First-principles data

| crystal | space group | functional | result |
|---|---|---|---|
| Y₂MgNi₂ | P4/mbm, tetragonal | r2SCAN meta-GGA | volumetric mass density 5.25 g/cm^3; formation energy ΔE_cp relative to the most competing phases 5 meV per atom; E_coh 4.17 eV per atom; density of states at the Fermi level 0.72 per eV per atom |
| LaRe4Ge2 | I41/amd | r2SCAN meta-GGA | volumetric mass density 13.39 g/cm^3; formation energy ΔE_cp relative to the most competing phases -4 meV per atom; density of states at the Fermi level 0.36 per eV per atom |